Relaxed structures from a DFT study of Au substituting for Cu at the Σ5 (210)[001] symmetric tilt grain boundary in fcc Cu; one Au atom per 0.14 nm² of boundary, pulled along its normal at 0 K with the lateral lattice held, 30-site bicrystal 3.6 Å across at its narrowest with boundaries 12 Å apart

They can include metastable forms, forms that only their symmetry keeps from distorting, and reference structures, such as a clean host or a free molecule. Many lattices were held, and may come from another functional. Learned potentials proposed many of the starting structures, and made any amorphous part.

A periodic cell (2 Au and 28 Cu atoms), relaxed in r2SCAN with the lattice held, which leaves a compressive stress of 4.4 GPa along z:
30
Lattice="3.5828 0 0 -1.7914 4.0057 0 0 0 24.735" pbc="T T T"
Au 0.889 0.016 0.007
Cu 0.893 2.426 1.187
Cu 2.684 0.844 1.829
Cu -0.899 3.255 2.657
Cu 0.894 1.623 3.467
Cu 2.685 0.028 4.223
Cu -0.898 2.421 5.012
Cu 0.894 0.806 5.808
Cu 0.895 3.202 6.574
Cu 2.687 1.587 7.37
Cu -0.896 3.98 8.159
Cu 0.895 2.385 8.915
Cu 2.688 0.753 9.725
Cu -0.895 3.163 10.553
Cu 0.896 1.581 11.195
Au 0.899 3.991 12.375
Cu 0.896 1.582 13.554
Cu -0.895 3.163 14.197
Cu 2.687 0.753 15.024
Cu 0.895 2.385 15.835
Cu -0.896 3.979 16.591
Cu 2.686 1.586 17.379
Cu 0.894 3.201 18.176
Cu 0.894 0.805 18.941
Cu -0.898 2.42 19.738
Cu 2.684 0.027 20.526
Cu 0.893 1.622 21.282
Cu -0.899 3.254 22.093
Cu 2.684 0.844 22.92
Cu 0.892 2.426 23.563

A periodic cell (2 Au and 28 Cu atoms), relaxed in r2SCAN with the lattice held, which leaves a tensile stress of 1.8 GPa along z:
30
Lattice="3.5828 0 0 -1.7914 4.0057 0 0 0 25.4771" pbc="T T T"
Au -0.904 3.961 0.007
Cu 0.89 2.355 1.216
Cu 2.682 0.766 1.905
Cu -0.901 3.189 2.743
Cu 0.891 1.576 3.567
Cu 0.891 3.995 4.358
Cu -0.9 2.397 5.164
Cu 0.892 0.797 5.978
Cu 0.893 3.204 6.774
Cu 2.685 1.604 7.588
Cu 0.894 0.006 8.395
Cu 0.894 2.424 9.186
Cu 2.687 0.811 10.01
Cu -0.896 3.234 10.848
Cu 0.896 1.645 11.536
Au 2.691 0.039 12.746
Cu 0.896 1.645 13.955
Cu -0.896 3.233 14.644
Cu 2.688 0.809 15.48
Cu 0.895 2.421 16.305
Cu 0.896 0.003 17.096
Cu 2.687 1.602 17.902
Cu 0.895 3.202 18.717
Cu 0.894 0.796 19.513
Cu -0.898 2.396 20.327
Cu 0.893 3.995 21.133
Cu 0.893 1.576 21.924
Cu -0.899 3.189 22.748
Cu 2.683 0.766 23.586
Cu 0.891 2.355 24.275

A periodic cell (2 Au and 28 Cu atoms), relaxed in r2SCAN with the lattice held, which leaves a tensile stress of 7.0 GPa along z:
30
Lattice="3.5828 0 0 -1.7914 4.0057 0 0 0 26.2191" pbc="T T T"
Au -0.901 3.924 0.006
Cu 0.894 2.312 1.246
Cu 2.686 0.716 1.981
Cu -0.897 3.147 2.83
Cu 0.895 1.551 3.667
Cu 0.894 3.976 4.49
Cu -0.898 2.388 5.314
Cu 0.894 0.8 6.148
Cu 0.895 3.214 6.971
Cu 2.687 1.626 7.805
Cu 0.895 0.038 8.63
Cu 0.895 2.463 9.452
Cu 2.687 0.867 10.29
Cu -0.897 3.298 11.138
Cu 0.896 1.701 11.873
Au 2.69 0.087 13.115
Cu 0.895 1.701 14.356
Cu -0.897 3.297 15.092
Cu 2.686 0.867 15.94
Cu 0.894 2.462 16.778
Cu 0.894 0.038 17.601
Cu 2.686 1.626 18.426
Cu 0.894 3.214 19.259
Cu 0.894 0.798 20.082
Cu -0.898 2.387 20.916
Cu 0.894 3.975 21.741
Cu 0.894 1.55 22.564
Cu -0.897 3.146 23.401
Cu 2.686 0.714 24.25
Cu 0.894 2.311 24.984

A periodic cell (2 Au and 28 Cu atoms), relaxed in r2SCAN with the lattice held, which leaves a tensile stress of 11.1 GPa along z:
30
Lattice="3.5828 0 0 -1.7914 4.0057 0 0 0 26.9612" pbc="T T T"
Au -0.899 3.908 0.004
Cu 0.896 2.289 1.279
Cu 2.687 0.685 2.058
Cu -0.896 3.118 2.921
Cu 0.897 1.532 3.769
Cu 0.897 3.961 4.623
Cu -0.895 2.378 5.467
Cu 0.897 0.797 6.321
Cu 0.898 3.219 7.168
Cu 2.689 1.638 8.022
Cu 0.898 0.055 8.866
Cu 0.898 2.484 9.72
Cu 2.69 0.899 10.568
Cu -0.893 3.331 11.431
Cu 0.899 1.728 12.211
Au 2.693 0.111 13.485
Cu 0.899 1.729 14.759
Cu -0.892 3.333 15.539
Cu 2.69 0.9 16.402
Cu 0.898 2.485 17.249
Cu 0.898 0.055 18.103
Cu 2.69 1.638 18.947
Cu 0.898 3.219 19.801
Cu 0.897 0.799 20.649
Cu -0.895 2.379 21.502
Cu 0.897 3.963 22.347
Cu 0.897 1.534 23.202
Cu -0.895 3.118 24.048
Cu 2.687 0.685 24.911
Cu 0.896 2.289 25.691

A periodic cell (2 Au and 28 Cu atoms), relaxed in r2SCAN with the lattice held, which leaves a tensile stress of 14.4 GPa along z:
30
Lattice="3.5828 0 0 -1.7914 4.0057 0 0 0 27.7032" pbc="T T T"
Au -0.892 3.912 0.001
Cu 0.902 2.29 1.314
Cu 2.692 0.678 2.137
Cu -0.892 3.107 3.017
Cu 0.899 1.529 3.874
Cu 0.899 3.958 4.756
Cu -0.893 2.377 5.621
Cu 0.898 0.798 6.493
Cu 0.898 3.221 7.364
Cu 2.689 1.642 8.235
Cu 0.898 0.06 9.101
Cu 0.898 2.489 9.983
Cu 2.689 0.909 10.838
Cu -0.895 3.338 11.72
Cu 0.896 1.725 12.541
Au 2.691 0.101 13.853
Cu 0.898 1.723 15.164
Cu -0.893 3.336 15.987
Cu 2.69 0.907 16.868
Cu 0.899 2.486 17.724
Cu 0.899 0.055 18.606
Cu 2.691 1.638 19.47
Cu 0.901 3.216 20.342
Cu 0.9 0.793 21.212
Cu -0.891 2.371 22.085
Cu 0.901 3.953 22.948
Cu 0.901 1.523 23.832
Cu -0.89 3.102 24.689
Cu 2.693 0.674 25.569
Cu 0.902 2.287 26.392

A periodic cell (2 Au and 28 Cu atoms), relaxed in r2SCAN with the lattice held, which leaves a tensile stress of 17.0 GPa along z:
30
Lattice="3.5828 0 0 -1.7914 4.0057 0 0 0 28.4453" pbc="T T T"
Au -0.892 3.936 -0.002
Cu 0.902 2.309 1.354
Cu 2.691 0.685 2.219
Cu -0.891 3.106 3.117
Cu 0.9 1.528 3.981
Cu 0.9 3.956 4.888
Cu -0.891 2.372 5.771
Cu 0.9 0.791 6.663
Cu 0.9 3.212 7.553
Cu 2.691 1.632 8.446
Cu 0.9 0.048 9.328
Cu 0.899 2.476 10.236
Cu 2.691 0.899 11.099
Cu -0.893 3.32 11.997
Cu 0.896 1.697 12.863
Au 2.688 0.072 14.22
Cu 0.894 1.698 15.577
Cu -0.895 3.323 16.441
Cu 2.687 0.902 17.34
Cu 0.897 2.481 18.203
Cu 0.897 0.053 19.11
Cu 2.688 1.638 19.993
Cu 0.897 3.218 20.885
Cu 0.897 0.797 21.776
Cu -0.894 2.377 22.668
Cu 0.897 3.962 23.551
Cu 0.897 1.534 24.459
Cu -0.894 3.111 25.322
Cu 2.689 0.689 26.22
Cu 0.899 2.312 27.086

A periodic cell (2 Au and 28 Cu atoms), relaxed in r2SCAN with the lattice held, which leaves a tensile stress of 18.9 GPa along z:
30
Lattice="3.5828 0 0 -1.7914 4.0057 0 0 0 29.1874" pbc="T T T"
Cu 0.9 2.336 1.409
Cu 2.69 0.704 2.325
Cu -0.894 3.115 3.232
Cu 0.897 1.537 4.105
Cu 0.897 3.963 5.033
Cu -0.893 2.375 5.933
Cu 0.898 0.791 6.842
Cu 0.897 3.209 7.75
Cu 2.689 1.625 8.659
Cu 0.896 0.039 9.559
Cu 0.897 2.465 10.487
Cu 2.688 0.886 11.36
Cu -0.894 3.299 12.268
Cu 0.895 1.667 13.182
Au 2.684 0.044 14.592
Cu 0.896 1.667 16.003
Cu -0.892 3.3 16.916
Cu 2.69 0.887 17.824
Cu 0.9 2.465 18.697
Cu 0.899 0.04 19.625
Cu 2.691 1.627 20.525
Cu 0.899 3.21 21.433
Cu 0.899 0.793 22.342
Cu -0.892 2.377 23.25
Cu 0.9 3.964 24.151
Cu 0.9 1.539 25.078
Cu -0.892 3.116 25.951
Cu 2.692 0.704 26.86
Cu 0.902 2.336 27.773
Au -0.892 3.959 29.182

A periodic cell (2 Au and 28 Cu atoms), relaxed in r2SCAN with the lattice held, which leaves a tensile stress of 20.0 GPa along z:
30
Lattice="3.5828 0 0 -1.7914 4.0057 0 0 0 29.9294" pbc="T T T"
Cu 0.902 2.372 1.488
Cu 2.69 0.732 2.456
Cu -0.892 3.133 3.365
Cu 0.898 1.554 4.242
Cu 0.899 3.977 5.183
Cu -0.892 2.386 6.098
Cu 0.899 0.798 7.015
Cu 0.899 3.213 7.94
Cu 2.69 1.625 8.855
Cu 0.898 0.034 9.768
Cu 0.898 2.456 10.71
Cu 2.689 0.876 11.589
Cu -0.894 3.275 12.493
Cu 0.894 1.632 13.474
Au 2.678 0.033 14.989
Cu 0.894 1.634 16.46
Cu -0.893 3.274 17.422
Cu 2.689 0.871 18.335
Cu 0.898 2.449 19.212
Cu 0.898 0.026 20.155
Cu 2.689 1.616 21.071
Cu 0.898 3.204 21.987
Cu 0.899 0.79 22.908
Cu -0.892 2.377 23.827
Cu 0.9 3.968 24.74
Cu 0.901 1.546 25.68
Cu -0.89 3.126 26.56
Cu 2.694 0.727 27.47
Cu 0.906 2.368 28.434
Au -0.884 3.972 29.917

A periodic cell (2 Au and 28 Cu atoms), relaxed in PBEsol with the lattice held, which leaves a compressive stress of 4.2 GPa along z:
30
Lattice="3.5692 0 0 -1.7846 3.9905 0 0 0 24.6412" pbc="T T T"
Au 0.883 0.001 -0.002
Cu 0.886 2.408 1.169
Cu 2.671 0.834 1.8
Cu -0.898 3.237 2.632
Cu 0.888 1.61 3.441
Cu 2.672 0.022 4.194
Cu -0.897 2.407 4.981
Cu 0.889 0.798 5.777
Cu 0.889 3.188 6.539
Cu 2.675 1.579 7.335
Cu -0.894 3.964 8.123
Cu 0.89 2.376 8.875
Cu 2.677 0.75 9.684
Cu -0.893 3.152 10.517
Cu 0.892 1.578 11.147
Au 0.895 3.985 12.318
Cu 0.892 1.579 13.49
Cu -0.892 3.153 14.121
Cu 2.676 0.75 14.953
Cu 0.891 2.377 15.761
Cu -0.894 3.964 16.514
Cu 2.675 1.579 17.302
Cu 0.889 3.188 18.097
Cu 0.889 0.799 18.86
Cu -0.897 2.407 19.656
Cu 2.672 0.022 20.443
Cu 0.888 1.609 21.196
Cu -0.898 3.236 22.005
Cu 2.671 0.834 22.837
Cu 0.886 2.407 23.468

A periodic cell (2 Au and 28 Cu atoms), relaxed in PBEsol with the lattice held, which leaves a tensile stress of 2.2 GPa along z:
30
Lattice="3.5692 0 0 -1.7846 3.9905 0 0 0 25.3805" pbc="T T T"
Au -0.908 3.943 -0.001
Cu 0.88 2.348 1.198
Cu 2.665 0.766 1.877
Cu -0.904 3.182 2.717
Cu 0.881 1.573 3.54
Cu 0.88 3.983 4.329
Cu -0.904 2.39 5.133
Cu 0.881 0.796 5.947
Cu 0.882 3.193 6.74
Cu 2.667 1.599 7.554
Cu 0.882 0.006 8.358
Cu 0.882 2.415 9.147
Cu 2.667 0.807 9.97
Cu -0.902 3.221 10.811
Cu 0.883 1.64 11.489
Au 2.67 0.046 12.688
Cu 0.882 1.64 13.889
Cu -0.903 3.222 14.566
Cu 2.667 0.807 15.408
Cu 0.881 2.417 16.23
Cu 0.882 0.007 17.019
Cu 2.666 1.6 17.824
Cu 0.881 3.194 18.637
Cu 0.881 0.796 19.43
Cu -0.904 2.391 20.244
Cu 0.88 3.983 21.049
Cu 0.88 1.574 21.837
Cu -0.905 3.182 22.659
Cu 2.664 0.768 23.502
Cu 0.879 2.349 24.179

A periodic cell (2 Au and 28 Cu atoms), relaxed in PBEsol with the lattice held, which leaves a tensile stress of 7.6 GPa along z:
30
Lattice="3.5692 0 0 -1.7846 3.9905 0 0 0 26.1197" pbc="T T T"
Au -0.908 3.906 0
Cu 0.88 2.303 1.23
Cu 2.665 0.714 1.953
Cu -0.905 3.135 2.807
Cu 0.881 1.542 3.642
Cu 0.88 3.958 4.463
Cu -0.904 2.374 5.287
Cu 0.88 0.791 6.12
Cu 0.881 3.196 6.94
Cu 2.666 1.613 7.774
Cu 0.881 0.029 8.598
Cu 0.881 2.444 9.418
Cu 2.666 0.852 10.255
Cu -0.903 3.274 11.108
Cu 0.882 1.686 11.83
Au 2.669 0.083 13.06
Cu 0.882 1.686 14.29
Cu -0.903 3.274 15.013
Cu 2.666 0.852 15.866
Cu 0.881 2.445 16.702
Cu 0.881 0.029 17.523
Cu 2.666 1.613 18.347
Cu 0.881 3.196 19.18
Cu 0.881 0.791 20
Cu -0.905 2.374 20.833
Cu 0.881 3.958 21.657
Cu 0.881 1.542 22.478
Cu -0.904 3.136 23.314
Cu 2.665 0.714 24.167
Cu 0.88 2.303 24.89

A periodic cell (2 Au and 28 Cu atoms), relaxed in PBEsol with the lattice held, which leaves a tensile stress of 11.8 GPa along z:
30
Lattice="3.5692 0 0 -1.7846 3.9905 0 0 0 26.8589" pbc="T T T"
Cu 0.878 2.28 1.256
Cu 2.663 0.684 2.023
Cu -0.907 3.106 2.89
Cu 0.878 1.524 3.738
Cu 0.878 3.942 4.589
Cu -0.907 2.363 5.433
Cu 0.878 0.787 6.286
Cu 0.878 3.197 7.132
Cu 2.663 1.621 7.986
Cu 0.879 0.041 8.828
Cu 0.878 2.46 9.681
Cu 2.663 0.877 10.527
Cu -0.906 3.299 11.397
Cu 0.879 1.702 12.163
Au 2.667 0.093 13.424
Cu 0.88 1.702 14.685
Cu -0.905 3.298 15.452
Cu 2.664 0.875 16.32
Cu 0.879 2.458 17.167
Cu 0.88 0.04 18.019
Cu 2.664 1.618 18.863
Cu 0.88 3.195 19.716
Cu 0.879 0.784 20.562
Cu -0.906 2.361 21.415
Cu 0.879 3.94 22.258
Cu 0.879 1.522 23.111
Cu -0.906 3.104 23.956
Cu 2.663 0.682 24.826
Cu 0.878 2.279 25.593
Au -0.909 3.887 26.855

A periodic cell (2 Au and 28 Cu atoms), relaxed in PBEsol with the lattice held, which leaves a tensile stress of 15.3 GPa along z:
30
Lattice="3.5692 0 0 -1.7846 3.9905 0 0 0 27.5982" pbc="T T T"
Cu 0.884 2.285 1.285
Cu 2.668 0.678 2.094
Cu -0.901 3.098 2.98
Cu 0.883 1.521 3.837
Cu 0.883 3.939 4.718
Cu -0.902 2.36 5.581
Cu 0.882 0.786 6.454
Cu 0.883 3.198 7.324
Cu 2.667 1.624 8.197
Cu 0.882 0.046 9.06
Cu 0.882 2.464 9.942
Cu 2.666 0.887 10.799
Cu -0.903 3.306 11.684
Cu 0.881 1.701 12.493
Au 2.667 0.088 13.788
Cu 0.88 1.702 15.083
Cu -0.904 3.307 15.894
Cu 2.666 0.888 16.779
Cu 0.881 2.465 17.636
Cu 0.881 0.047 18.517
Cu 2.666 1.625 19.38
Cu 0.881 3.199 20.254
Cu 0.881 0.787 21.123
Cu -0.903 2.361 21.997
Cu 0.882 3.94 22.86
Cu 0.881 1.522 23.742
Cu -0.903 3.099 24.597
Cu 2.667 0.679 25.484
Cu 0.883 2.285 26.294
Au -0.903 3.898 27.588

A periodic cell (2 Au and 28 Cu atoms), relaxed in PBEsol with the lattice held, which leaves a tensile stress of 17.9 GPa along z:
30
Lattice="3.5692 0 0 -1.7846 3.9905 0 0 0 28.3374" pbc="T T T"
Cu 0.886 2.306 1.318
Cu 2.67 0.69 2.169
Cu -0.9 3.103 3.072
Cu 0.884 1.527 3.939
Cu 0.883 3.942 4.847
Cu -0.901 2.361 5.729
Cu 0.883 0.784 6.623
Cu 0.883 3.194 7.512
Cu 2.668 1.617 8.408
Cu 0.882 0.036 9.29
Cu 0.883 2.453 10.198
Cu 2.667 0.876 11.064
Cu -0.903 3.287 11.967
Cu 0.88 1.672 12.82
Au 2.666 0.056 14.154
Cu 0.88 1.671 15.486
Cu -0.903 3.286 16.339
Cu 2.667 0.874 17.242
Cu 0.883 2.45 18.108
Cu 0.882 0.034 19.016
Cu 2.667 1.615 19.899
Cu 0.883 3.192 20.794
Cu 0.883 0.782 21.683
Cu -0.901 2.358 22.576
Cu 0.885 3.939 23.46
Cu 0.884 1.524 24.367
Cu -0.9 3.1 25.234
Cu 2.669 0.687 26.137
Cu 0.885 2.303 26.991
Au -0.899 3.921 28.324

A periodic cell (2 Au and 28 Cu atoms), relaxed in PBEsol with the lattice held, which leaves a tensile stress of 20.0 GPa along z:
30
Lattice="3.5692 0 0 -1.7846 3.9905 0 0 0 29.0767" pbc="T T T"
Cu 0.884 2.337 1.355
Cu 2.666 0.712 2.257
Cu -0.903 3.114 3.176
Cu 0.882 1.537 4.053
Cu 0.882 3.949 4.983
Cu -0.904 2.363 5.885
Cu 0.88 0.782 6.8
Cu 0.88 3.188 7.707
Cu 2.665 1.606 8.623
Cu 0.88 0.021 9.524
Cu 0.88 2.433 10.453
Cu 2.664 0.856 11.332
Cu -0.905 3.258 12.251
Cu 0.877 1.634 13.148
Au 2.66 0.016 14.519
Cu 0.877 1.632 15.896
Cu -0.906 3.258 16.796
Cu 2.664 0.855 17.715
Cu 0.879 2.433 18.591
Cu 0.88 0.021 19.523
Cu 2.664 1.606 20.424
Cu 0.88 3.188 21.337
Cu 0.881 0.783 22.247
Cu -0.904 2.364 23.161
Cu 0.882 3.949 24.062
Cu 0.881 1.538 24.993
Cu -0.902 3.115 25.87
Cu 2.667 0.712 26.791
Cu 0.885 2.337 27.685
Au -0.899 3.954 29.055

A periodic cell (2 Au and 28 Cu atoms), relaxed in PBEsol with the lattice held, which leaves a tensile stress of 21.3 GPa along z:
30
Lattice="3.5692 0 0 -1.7846 3.9905 0 0 0 29.8159" pbc="T T T"
Cu 0.881 2.376 1.406
Cu 2.661 0.742 2.354
Cu -0.908 3.133 3.286
Cu 0.877 1.552 4.175
Cu 0.877 3.96 5.124
Cu -0.908 2.37 6.044
Cu 0.876 0.784 6.975
Cu 0.876 3.184 7.901
Cu 2.661 1.598 8.833
Cu 0.876 0.008 9.752
Cu 0.877 2.416 10.703
Cu 2.661 0.835 11.591
Cu -0.909 3.227 12.524
Cu 0.872 1.592 13.47
Au 0.87 3.971 14.892
Cu 0.873 1.592 16.313
Cu -0.909 3.225 17.259
Cu 2.66 0.834 18.192
Cu 0.877 2.415 19.08
Cu 0.876 0.007 20.031
Cu 2.662 1.596 20.949
Cu 0.877 3.183 21.881
Cu 0.877 0.781 22.808
Cu -0.906 2.369 23.739
Cu 0.878 3.957 24.659
Cu 0.879 1.549 25.609
Cu -0.906 3.131 26.497
Cu 2.664 0.74 27.431
Cu 0.882 2.373 28.375
Au -0.896 3.985 29.796

A periodic cell (2 Au and 28 Cu atoms), relaxed in PBEsol with the lattice held, which leaves a tensile stress of 21.7 GPa along z:
30
Lattice="3.5692 0 0 -1.7846 3.9905 0 0 0 30.5551" pbc="T T T"
Cu 0.878 2.417 1.481
Cu 2.659 0.774 2.499
Cu -0.91 3.152 3.427
Cu 0.874 1.567 4.325
Cu 0.874 3.972 5.285
Cu -0.91 2.38 6.219
Cu 0.875 0.788 7.157
Cu 0.874 3.185 8.097
Cu 2.658 1.594 9.037
Cu 0.875 0.001 9.97
Cu 0.875 2.406 10.93
Cu 2.659 0.821 11.827
Cu -0.91 3.2 12.762
Cu 0.871 1.558 13.765
Au 0.865 3.97 15.255
Cu 0.87 1.552 16.762
Cu -0.911 3.193 17.768
Cu 2.659 0.814 18.698
Cu 0.875 2.399 19.596
Cu -0.91 3.983 20.557
Cu 2.659 1.586 21.49
Cu 0.874 3.177 22.43
Cu 0.875 0.78 23.37
Cu -0.909 2.368 24.309
Cu 0.875 3.961 25.241
Cu 0.874 1.556 26.202
Cu -0.91 3.142 27.098
Cu 2.66 0.761 28.035
Cu 0.879 2.403 29.032
Au -0.899 3.981 30.51

A periodic cell (2 Au and 28 Cu atoms), relaxed in RPBE with the lattice held, which leaves a compressive stress of 3.0 GPa along z:
30
Lattice="3.6801 0 0 -1.84 4.1144 0 0 0 25.4065" pbc="T T T"
Au 0.91 0.01 0.003
Cu 0.913 2.488 1.212
Cu 2.754 0.86 1.865
Cu -0.926 3.337 2.719
Cu 0.915 1.66 3.552
Cu 2.755 0.022 4.331
Cu -0.924 2.481 5.142
Cu 0.917 0.822 5.959
Cu 0.918 3.283 6.75
Cu 2.759 1.624 7.568
Cu -0.921 4.084 8.379
Cu 0.919 2.446 9.158
Cu 2.76 0.769 9.991
Cu -0.919 3.246 10.845
Cu 0.921 1.618 11.497
Au 0.925 4.096 12.706
Cu 0.921 1.617 13.915
Cu -0.92 3.246 14.568
Cu 2.76 0.769 15.422
Cu 0.919 2.446 16.255
Cu -0.921 4.085 17.034
Cu 2.758 1.625 17.845
Cu 0.917 3.284 18.663
Cu 0.916 0.823 19.453
Cu -0.925 2.482 20.271
Cu 2.755 0.022 21.082
Cu 0.915 1.66 21.861
Cu -0.927 3.336 22.694
Cu 2.753 0.86 23.547
Cu 0.913 2.488 24.201

A periodic cell (2 Au and 28 Cu atoms), relaxed in RPBE with the lattice held, which leaves a tensile stress of 1.8 GPa along z:
30
Lattice="3.6801 0 0 -1.84 4.1144 0 0 0 26.1687" pbc="T T T"
Au -0.928 4.069 0.002
Cu 0.915 2.424 1.241
Cu 2.756 0.788 1.943
Cu -0.925 3.276 2.806
Cu 0.916 1.62 3.653
Cu 0.915 4.103 4.468
Cu -0.925 2.461 5.297
Cu 0.916 0.817 6.133
Cu 0.916 3.286 6.955
Cu 2.757 1.643 7.791
Cu 0.917 0.001 8.62
Cu 0.916 2.484 9.435
Cu 2.757 0.828 10.282
Cu -0.923 3.317 11.145
Cu 0.917 1.682 11.847
Au 2.76 0.036 13.087
Cu 0.917 1.682 14.326
Cu -0.924 3.317 15.028
Cu 2.757 0.827 15.89
Cu 0.916 2.483 16.738
Cu 0.917 0 17.553
Cu 2.757 1.642 18.381
Cu 0.916 3.285 19.218
Cu 0.916 0.815 20.04
Cu -0.925 2.458 20.876
Cu 0.915 4.101 21.705
Cu 0.916 1.618 22.52
Cu -0.925 3.275 23.367
Cu 2.755 0.786 24.23
Cu 0.915 2.422 24.932

A periodic cell (2 Au and 28 Cu atoms), relaxed in RPBE with the lattice held, which leaves a tensile stress of 5.7 GPa along z:
30
Lattice="3.6801 0 0 -1.84 4.1144 0 0 0 26.9309" pbc="T T T"
Au -0.926 4.027 -0.002
Cu 0.917 2.374 1.269
Cu 2.758 0.732 2.019
Cu -0.922 3.228 2.893
Cu 0.918 1.588 3.753
Cu 0.918 4.076 4.601
Cu -0.922 2.443 5.449
Cu 0.918 0.81 6.306
Cu 0.919 3.288 7.155
Cu 2.759 1.655 8.011
Cu 0.919 0.021 8.859
Cu 0.918 2.509 9.708
Cu 2.759 0.869 10.567
Cu -0.922 3.364 11.441
Cu 0.919 1.72 12.193
Au 2.762 0.064 13.464
Cu 0.919 1.719 14.735
Cu -0.921 3.36 15.484
Cu 2.759 0.864 16.358
Cu 0.918 2.505 17.218
Cu 0.919 0.016 18.066
Cu 2.759 1.649 18.914
Cu 0.919 3.283 19.771
Cu 0.918 0.804 20.62
Cu -0.923 2.438 21.476
Cu 0.918 4.071 22.324
Cu 0.917 1.582 23.173
Cu -0.923 3.223 24.031
Cu 2.758 0.728 24.907
Cu 0.917 2.372 25.658

A periodic cell (2 Au and 28 Cu atoms), relaxed in RPBE with the lattice held, which leaves a tensile stress of 8.8 GPa along z:
30
Lattice="3.6801 0 0 -1.84 4.1144 0 0 0 27.6931" pbc="T T T"
Au -0.928 4.015 -0.002
Cu 0.916 2.353 1.303
Cu 2.756 0.702 2.102
Cu -0.924 3.197 2.99
Cu 0.916 1.568 3.86
Cu 0.916 4.06 4.739
Cu -0.923 2.432 5.608
Cu 0.916 0.804 6.485
Cu 0.917 3.288 7.359
Cu 2.758 1.661 8.236
Cu 0.917 0.032 9.104
Cu 0.918 2.524 9.984
Cu 2.757 0.895 10.854
Cu -0.923 3.391 11.741
Cu 0.917 1.74 12.54
Au 2.759 0.076 13.846
Cu 0.916 1.739 15.15
Cu -0.924 3.39 15.949
Cu 2.756 0.894 16.836
Cu 0.916 2.523 17.707
Cu 0.916 0.032 18.586
Cu 2.756 1.661 19.454
Cu 0.916 3.288 20.331
Cu 0.915 0.805 21.205
Cu -0.925 2.432 22.082
Cu 0.915 4.061 22.95
Cu 0.915 1.57 23.83
Cu -0.925 3.199 24.701
Cu 2.755 0.703 25.587
Cu 0.915 2.353 26.387

A periodic cell (2 Au and 28 Cu atoms), relaxed in RPBE with the lattice held, which leaves a tensile stress of 11.2 GPa along z:
30
Lattice="3.6801 0 0 -1.84 4.1144 0 0 0 28.4553" pbc="T T T"
Cu 0.917 2.37 1.337
Cu 2.757 0.708 2.183
Cu -0.924 3.199 3.086
Cu 0.915 1.574 3.965
Cu 0.914 4.064 4.873
Cu -0.926 2.436 5.762
Cu 0.913 0.81 6.659
Cu 0.913 3.293 7.557
Cu 2.752 1.667 8.453
Cu 0.911 0.038 9.341
Cu 0.911 2.529 10.251
Cu 2.751 0.905 11.129
Cu -0.93 3.395 12.032
Cu 0.909 1.734 12.879
Au 2.751 0.066 14.222
Cu 0.909 1.735 15.565
Cu -0.93 3.396 16.411
Cu 2.75 0.906 17.314
Cu 0.911 2.531 18.193
Cu 0.912 0.041 19.102
Cu 2.753 1.669 19.99
Cu 0.914 3.295 20.888
Cu 0.914 0.811 21.785
Cu -0.926 2.436 22.682
Cu 0.915 4.064 23.57
Cu 0.915 1.573 24.479
Cu -0.924 3.197 25.357
Cu 2.756 0.707 26.26
Cu 0.918 2.369 27.107
Au -0.925 4.038 28.451

A periodic cell (2 Au and 28 Cu atoms), relaxed in RPBE with the lattice held, which leaves a tensile stress of 13.1 GPa along z:
30
Lattice="3.6801 0 0 -1.84 4.1144 0 0 0 29.2175" pbc="T T T"
Cu 0.911 2.393 1.381
Cu 2.751 0.721 2.275
Cu -0.93 3.204 3.192
Cu 0.908 1.58 4.08
Cu 0.909 4.068 5.014
Cu -0.931 2.436 5.922
Cu 0.909 0.808 6.838
Cu 0.909 3.289 7.756
Cu 2.748 1.66 8.674
Cu 0.908 0.028 9.582
Cu 0.908 2.518 10.516
Cu 2.747 0.893 11.404
Cu -0.934 3.376 12.321
Cu 0.905 1.705 13.215
Au 2.747 0.033 14.599
Cu 0.907 1.706 15.988
Cu -0.932 3.378 16.884
Cu 2.749 0.895 17.801
Cu 0.909 2.518 18.688
Cu 0.909 0.03 19.623
Cu 2.75 1.662 20.531
Cu 0.91 3.291 21.448
Cu 0.91 0.809 22.365
Cu -0.929 2.438 23.283
Cu 0.911 4.071 24.191
Cu 0.91 1.582 25.125
Cu -0.929 3.205 26.013
Cu 2.752 0.722 26.931
Cu 0.914 2.393 27.824
Au -0.927 4.066 29.208

A periodic cell (2 Au and 28 Cu atoms), relaxed in RPBE with the lattice held, which leaves a tensile stress of 14.6 GPa along z:
30
Lattice="3.6801 0 0 -1.84 4.1144 0 0 0 29.9797" pbc="T T T"
Cu 0.922 2.428 1.433
Cu 2.756 0.748 2.377
Cu -0.923 3.221 3.307
Cu 0.915 1.597 4.203
Cu 0.915 4.083 5.158
Cu -0.925 2.449 6.084
Cu 0.915 0.816 7.018
Cu 0.914 3.295 7.953
Cu 2.755 1.663 8.888
Cu 0.915 0.028 9.813
Cu 0.914 2.514 10.768
Cu 2.754 0.892 11.665
Cu -0.926 3.364 12.593
Cu 0.91 1.684 13.54
Au 2.745 0.013 14.985
Cu 0.913 1.682 16.426
Cu -0.924 3.363 17.37
Cu 2.756 0.89 18.3
Cu 0.917 2.514 19.197
Cu 0.917 0.027 20.151
Cu 2.757 1.663 21.077
Cu 0.918 3.294 22.012
Cu 0.919 0.816 22.946
Cu -0.922 2.448 23.881
Cu 0.919 4.083 24.806
Cu 0.919 1.596 25.76
Cu -0.92 3.22 26.657
Cu 2.76 0.747 27.587
Cu 0.924 2.427 28.529
Au -0.904 4.098 29.971

A periodic cell (2 Au and 28 Cu atoms), relaxed in RPBE with the lattice held, which leaves a tensile stress of 15.2 GPa along z:
30
Lattice="3.6801 0 0 -1.84 4.1144 0 0 0 30.7419" pbc="T T T"
Cu 0.916 2.455 1.519
Cu 2.754 0.767 2.523
Cu -0.928 3.228 3.446
Cu 0.912 1.603 4.35
Cu 0.912 4.09 5.316
Cu -0.926 2.454 6.253
Cu 0.914 0.818 7.194
Cu 0.914 3.295 8.142
Cu 2.754 1.661 9.084
Cu 0.914 0.024 10.023
Cu 0.913 2.507 10.988
Cu 2.752 0.882 11.892
Cu -0.927 3.343 12.812
Cu 0.906 1.654 13.826
Au 2.735 0.03 15.382
Cu 0.904 1.664 16.898
Cu -0.932 3.35 17.894
Cu 2.749 0.886 18.821
Cu 0.911 2.511 19.724
Cu 0.911 0.025 20.69
Cu 2.75 1.662 21.63
Cu 0.91 3.296 22.574
Cu 0.91 0.819 23.523
Cu -0.929 2.453 24.464
Cu 0.91 4.087 25.403
Cu 0.912 1.603 26.37
Cu -0.928 3.227 27.275
Cu 2.75 0.765 28.199
Cu 0.917 2.451 29.197
Au -0.915 4.09 30.722
